Simulation summary

HSE06 with r²SCAN's spin-orbit shift run on vertical Mo0.75W0.25Se2/SnSe2 heterostructure of monolayers finished: computed band gap E_g of the bottom layer = 1.45 eV, computed band gap E_g of the top layer = 1.78 eV